* Mg6LaCu2 (P4/mmm), Cd substituting for Mg (site 2 of 3), 1 in 24: PET-OMat-S (machine-learned potential) substitutional energy -0.37 eV
* TiSn3S7Se (R3m, rhombohedral), I atom occupying a S lattice site (I_S) (site 3 of 3), 1 in 14: PET-OMAD-S (machine-learned potential) substitutional energy -0.17 eV
* La2ScPdO6 (C2/m), S substituting for O (4-fold site), 1 in 18: SevenNet-0 (machine-learned potential) substitutional energy 2.24 eV
* B1 zinc monoxide, Ru atom occupying a Zn lattice site (Ru_Zn), 1 in 27: r²SCAN substitutional energy 3.04 eV
* SnPtO4 (P2/m, monoclinic), Bi atom occupying a Sn lattice site (Bi_Sn), 1 in 4: PBEsol substitutional energy 2.47 eV
* CaPt2AuO6 (C2/m, monoclinic), Cl atom occupying an O lattice site (Cl_O) (3-fold site), 1 in 18: r²SCAN substitutional energy 2.31 eV
* TaMoN (P4/nmm, tetragonal), Mg atom occupying a Mo lattice site (Mg_Mo), 1 in 8: HSE06 substitutional energy 2.00 eV
* GeSi7C7Sn (P3m1, trigonal), In atom occupying a Si lattice site (In_Si) (site 4 of 7), 1 in 21: HSE06 substitutional energy 0.06 eV